DFT results

1. polar Pca2₁ phase of Hf$_{0.5}$Zr$_{0.5}$O$_{2}$ with 6.25 cat.% Eu and compensating vacancies on 1.56% of O sites, stress-free, one quasi-random Hf15Zr15Eu2O63 cell, uniform polarization reversal through the tetragonal structure: DFT (LDA) (remark: the same calculation in r2SCAN+rVV10 missed its lab check; the tetragonal structure is distorted; real films switch at far lower fields) E$_{c}$,int from the path's maximum slope, forward direction 9.8 MV/cm, backward intrinsic coercive field (maximum-slope estimate from the switching path) 6.9 MV/cm
2. amorphous 2:1:2 indium-gallium-zinc oxide, O atom (bonded to 1 In and 2 Zn; 2.82 Å from the defect) at an O vacancy with one H 2.3 Å away (charge -1; as H on metal; the missing O was bonded to 2 In and 1 Zn; the metals nearest to the vacant site are In at 1.6 Å, In at 1.8 Å, Zn at 2.3 Å, Zn at 2.8 Å and Zn at 3.3 Å): LAK on r2SCAN geometries (remark: such values missed their lab check; a learned potential made the glass; metals trap two of the electrons, and in HSE06 such forms are almost never as stable as charge +1) ¹⁷O C_Q 5.33 MHz